Simulation summary

Y2STe2 (P-6m2) by GGA-PBE → minimum optical phonon frequency ω_min at the Γ point (imaginary modes negative) 40.32 cm-1, orientationally averaged electronic relative permittivity εr,∞ 7.284, long-wavelength index of refraction (isotropic average) 2.699
N3Sc2Y (C2/m), +0.5% biaxial strain in the (100) plane by GGA-PBE → lattice parameter a 17.06 Å, cell parameter along the b axis 3.304 Å, lattice constant c 5.725 Å, volumetric mass density 4.825 g/cc, mean distance to the closest neighbouring atom 2.298 Å, minimum distance from Sc to its nearest neighbors 2.281 Å